A neutral Cu-on-Rh antisite (site 2 of 5) in tetragonal Rh14CuAl (P4/mmm, #123) (32-atom cell) was studied in DFT-PBEsol, where its density of states within about 0.4 eV of the Fermi level equals 1.316 states/eV per atom.
A substitutional Cu impurity at the Ag site (next to 2 Ag, 4 Al and 6 Zn) in monoclinic Ag3Zn4Al2 (C2/m, #12) (1 in 12) was studied in DFT-HSE06, where its density of states within about 0.4 eV of the Fermi level equals 0.239 states/eV per atom.